Simulation summary

Q: What does r2SCAN+rVV10 give for the band of the bend of OH bonded to Si (the 2nd highest in wavenumber of 3 such; 2 modes per cell) at the reacting site before the step O-H* + O-MoOCl3* → (O)2MoOCl2* + HCl (earlier: MoOCl4 binds at O-H and loses Cl as HCl) on amorphous SiO₂ slab bearing 4.1 OH per square nanometer of surface (1.5 nm² surface cell) (remark: such values missed their lab check in r2SCAN+rVV10; one small patch, and a learned potential made the glass)?
A: The harmonic frequency ω of the band's lowest-frequency mode is 872 cm-1 and the harmonic wave number of the uppermost mode in the band is 884 cm-1.